Compound & Space group & Functional & Shear modulus [GPa] & Young's modulus [GPa] \\
\hline
K2Ti4O9 & C2/m & r2SCAN & 38 & 98 \\
CuAl2-type dimanganese boride & - & r2SCAN & 175 & 414 \\
La3SnN & Pm-3m & r2SCAN & 44 & 111 \\
rhombohedral Dy$_3$Mg$_8$ & R-3m & r2SCAN+rVV10 & 29 & 71 \\
orthorhombic Sr$_4$In$_3$Ge & Amm2 & r2SCAN & 22 & 55 \\
monoclinic ZnSnNb$_2$O$_8$ & C2/c & r2SCAN & 71 & 187 \\
ZrTa2N4 & C2/m & r2SCAN & 142 & 356 \\
tetragonal Fe$_2$Co$_3$ & I4/mmm & r2SCAN & 122 & 304 \\
Mo2As3 & C2/m & r2SCAN & 75 & 188 \\
rhombohedral Li$_2$CoTi$_3$(PO$_4$)$_6$ & R3 & r2SCAN+U & 51 & 131 \\
rhombohedral K$_3$Ag$_3$P$_2$ & R-3m & r2SCAN+rVV10 & 14 & 36 \\
hexagonal Ba$_2$Mn$_2$Sb$_2$O & P6$_3$/mmc & r2SCAN+rVV10 & 30 & 76 \\